* ZrNb2WS8 (space group No. 25): r²SCAN+D3(BJ) mean density of states in a window of roughly ±0.4 eV centred on EF 0.489 states/eV per atom
* Zr3SOSe3Te (space group No. 8): rev-vdW-DF2 mean density of states in a window of roughly ±0.4 eV centred on EF 0.193 states/eV per atom
* CaPd4Au8 (space group No. 12), neutral O_i, 26-atom cell: r2SCAN (remark: doubtful) mean density of states in a window of roughly ±0.4 eV centred on EF 0.353 states/eV per atom
* Nb3Se2, neutral V_Se in a sheet, 45-atom cell: mBEEF mean density of states in a window of roughly ±0.4 eV centred on EF 0.444 states/eV per atom
* ScGe2BiSe5 (space group No. 156): vdW-DF3-opt2 mean density of states in a window of roughly ±0.4 eV centred on EF 0.228 states/eV per atom
* Hf6InN (space group No. 148): HSE06 mean density of states in a window of roughly ±0.4 eV centred on EF 0.528 states/eV per atom
* Ta3Nb2Au (space group No. 123): HISS mean density of states in a window of roughly ±0.4 eV centred on EF 0.766 states/eV per atom
* VZn3Ga3 (space group No. 166), neutral interstitial vanadium, 28-atom cell: r2SCAN mean density of states in a window of roughly ±0.4 eV centred on EF 0.348 states/eV per atom
* ScHf5Si4 (space group No. 83): r²SCAN+SOC mean density of states in a window of roughly ±0.4 eV centred on EF 0.661 states/eV per atom
* TiCuAl5 (space group No. 160), neutral Cu_Al (site 1 of 5), 28-atom cell: PBEsol mean density of states in a window of roughly ±0.4 eV centred on EF 0.556 states/eV per atom
* Ta2MoN3 (space group No. 26): r2SCAN mean density of states in a window of roughly ±0.4 eV centred on EF 0.408 states/eV per atom
* La14AlSn (space group No. 123), neutral He_i, 32-atom cell: r2SCAN mean density of states in a window of roughly ±0.4 eV centred on EF 1.235 states/eV per atom
* Mg4In2N (space group I41/amd): HISS mean density of states in a window of roughly ±0.4 eV centred on EF 0.126 states/eV per atom
* Yb5Ag3 (space group No. 69), neutral V_Yb (site 3 of 3), 32-atom cell: r2SCAN mean density of states in a window of roughly ±0.4 eV centred on EF 0.556 states/eV per atom
* Y8PtSe3S4 (space group R-3m), neutral Y vacancy (next to 3 S and 3 Se), 64-atom cell: r2SCAN mean density of states in a window of roughly ±0.4 eV centred on EF 0.424 states/eV per atom
* Hf5TiN6 (space group No. 10), neutral V_Hf (site 2 of 3), 24-atom cell: r2SCAN mean density of states in a window of roughly ±0.4 eV centred on EF 0.287 states/eV per atom
* AgC2S2O6F6 (space group No. 2): r²SCAN+D3(BJ) mean density of states in a window of roughly ±0.4 eV centred on EF 0.134 states/eV per atom
* CsCl-type NiAl, Ti_Ni, 1 in 16: PBEsol mean density of states in a window of roughly ±0.4 eV centred on EF 0.550 states/eV per atom, spin polarization ratio near the Fermi energy -1.61 %, net spin magnetic moment per cell 1.3 Bohr magnetons, maximum site-projected spin moment 0.604 Bohr magnetons
* Y3ZrAs4 (space group No. 65), Ge_As (next to 4 Y and 2 Zr), 1 in 16: HSE06 mean density of states in a window of roughly ±0.4 eV centred on EF 0.182 states/eV per atom
* La2Cu4ZnSi3 (space group No. 21), Pb_Si (4-fold site), 1 in 9: r2SCAN mean density of states in a window of roughly ±0.4 eV centred on EF 0.400 states/eV per atom
* TiMo2Pt (space group P42/mmc): r2SCAN mean density of states in a window of roughly ±0.4 eV centred on EF 1.079 states/eV per atom
* PtAg (space group Pmmn), Pb substituting for Ag, 1 in 16: OFR2 mean density of states in a window of roughly ±0.4 eV centred on EF 0.450 states/eV per atom
* PdCoO2 delafossite: optPBE-vdW mean density of states in a window of roughly ±0.4 eV centred on EF 0.283 states/eV per atom
* ordered In0.25Ga0.75Se (space group No. 221): optB88-vdW mean density of states in a window of roughly ±0.4 eV centred on EF 0.406 states/eV per atom, highest phonon frequency at q = 0 for the cell used in the calculation 161.2 cm-1
* RhAl3 (space group No. 136), Fe_Rh, 1 in 8: MS0 mean density of states in a window of roughly ±0.4 eV centred on EF 0.262 states/eV per atom
* W2MoCo3 (space group No. 25): HSE06 mean density of states in a window of roughly ±0.4 eV centred on EF 0.703 states/eV per atom
* Ba2Au3 (space group No. 63): r2SCAN mean density of states in a window of roughly ±0.4 eV centred on EF 0.478 states/eV per atom
* BaPtPd2 (space group C2/m), neutral N interstitial, 36-atom cell: TM mean density of states in a window of roughly ±0.4 eV centred on EF 0.616 states/eV per atom
* Ta7Nb7V7C12P2 (space group No. 146), far pair: HSE06 mean density of states in a window of roughly ±0.4 eV centred on EF 0.372 states/eV per atom
* In4NP2As (space group No. 25), S_P, 1 in 8: PBEsol mean density of states in a window of roughly ±0.4 eV centred on EF 0.112 states/eV per atom
* Au2PdSn (space group No. 119), Ag_Pd, 1 in 8: vdW-DF2 (remark: doubtful) mean density of states in a window of roughly ±0.4 eV centred on EF 0.432 states/eV per atom
* L12 Fe3Ge, Cd_Ge, 1 in 8: PBEsol mean density of states in a window of roughly ±0.4 eV centred on EF 0.806 states/eV per atom, spin polarization ratio near the Fermi energy -49.65 %, net spin magnetic moment per cell 51.94 Bohr magnetons, maximum site-projected spin moment 2.244 Bohr magnetons